{"formula": "Al4AuFe3", "sg": "P4/mmm", "xc": "r2SCAN + SOC", "orbital moments (spins along c, Au) [μB]": -0.009}
{"formula": "CuTiSc2", "sg": "P4/mmm", "xc": "r2SCAN + SOC", "magnetic anisotropy constant [MJ/m³]": 0.010, "magnetic anisotropy energy [meV per magnetic atom]": 0.0050}
{"formula": "FeSi4P4", "sg": "P1", "xc": "r2SCAN", "rms displacement along one axis at 0 K (Fe) [Å]": 0.035, "rms displacement along one axis at 0 K (Si) [Å]": 0.046, "rms displacement along one axis at 0 K (P) [Å]": 0.044}
{"formula": "CoSc4Sb", "sg": "C2/c", "xc": "r2SCAN", "quadrupole coupling size (Sb) [MHz]": 162, "highest NQR line (Sb) [MHz]": 48.2}
{"formula": "Mg2Ir2Al3", "sg": "C2/m", "case": "193Ir Mössbauer spectrum", "xc": "r2SCAN", "quadrupole splitting (Ir) [mm/s]": -3.56, "field gradient Vzz (Ir) [×10²¹ V/m²]": -22.6, "field gradient's asymmetry (Ir)": 0.36}
{"formula": "IrF3(01-12)/trigonal SiO2(10-10) interface", "xc": "r2SCAN+rVV10", "shortest distance across [Å]": 1.67}
{"formula": "Bi2PtLi", "sg": "P-3m1", "xc": "r2SCAN", "field gradient Vzz (Pt) [×10²¹ V/m²]": 5.72, "field gradient's asymmetry (Pt)": 0.00}
{"formula": "Au2SeCl6", "sg": "C2/c", "xc": "r2SCAN+rVV10", "field gradient Vzz (Au) [×10²¹ V/m²]": -29.9, "field gradient's asymmetry (Au)": 0.20, "quadrupole coupling size (Au) [MHz]": 395, "highest NQR line (Au) [MHz]": 199}
{"formula": "IrSc6O12", "sg": "R-3", "xc": "r2SCAN", "field gradient Vzz (Ir) [×10²¹ V/m²]": 8.20, "field gradient's asymmetry (Ir)": 0.02}
{"formula": "BiCuS2(001) on top of SnSe(010) [Cmcm]", "xc": "r2SCAN+rVV10 with HSE06 band edges", "remark": "this method missed its lab check", "conduction offset (film less substrate) [eV]": -0.45}
{"formula": "SrYAgTe2S", "sg": "Cmcm", "xc": "HSE06 + SOC", "undoped conductivity over relaxation time (600 K) [×10¹⁸ per Ω m s]": 5.3e-06}
{"formula": "Cd2BeO3", "sg": "Cmc21", "case": "interstitial Cd, in the growth that favours it most", "xc": "r2SCAN with HSE06 band edges", "remark": "further charges may be stable", "formation energy with Fermi level in mid gap [eV]": 1.17}
{"formula": "AuBi2O5", "sg": "P4/ncc", "xc": "r2SCAN", "field gradient's asymmetry (Bi)": 0.52, "field gradient Vzz (Au) [×10²¹ V/m²]": 1.26, "field gradient's asymmetry (Au)": 0.00}
{"formula": "Hg2MgRb2Se4", "sg": "C2/m", "xc": "r2SCAN+rVV10", "field gradient Vzz (Hg) [×10²¹ V/m²]": 19.2, "field gradient's asymmetry (Hg)": 0.84, "quadrupole coupling size (Hg) [MHz]": 180, "highest NQR line (Hg) [MHz]": 99.7}
{"formula": "Sn3PtPdRhLa3", "sg": "P-6", "xc": "r2SCAN", "field gradient Vzz (Pt) [×10²¹ V/m²]": 45.4, "field gradient's asymmetry (Pt)": 0.00}
{"formula": "RbC8", "sg": "Fddd", "xc": "HSE06 + SOC", "undoped Seebeck coefficient (c, 300 K) [μV/K]": -2, "undoped Seebeck coefficient (c, 600 K) [μV/K]": -5, "undoped Seebeck coefficient (c, 900 K) [μV/K]": -7}